Simulation summary

We ran r²SCAN+rVV10 on KY₃Ag₂Se₆ (C2/m) and found that its hole mass (along b) is 0.25 m_e, its hole mass (at 7° from the normal to the ab plane) is 0.49 m_e and its hole mass (at 7° from a) is 2.2 m_e. We ran DFT (r2SCAN) on Li₂YTl (Fm3̄m) and found that its permittivity at 633 nm (ε1) is 8.4 and its permittivity at 633 nm (ε2) is 16.